DFT results

Within DFT (PBEsol), ordered MnAl1.5Ga1.5 (space group C222) (-1.2% (001) biaxial strain) is found to have a volume of 13.5 Å³/atom.